Calculated properties

According to RPBE, O at the Σ5(001) twist GB in fcc Rh (1.38 solute atoms per nm²) (remark: the same calculation in r2SCAN missed its lab check) has a solute segregation energy from its most stable site in bulk Rh to the most favourable segregation site (negative for exothermic segregation) of -1.27 eV.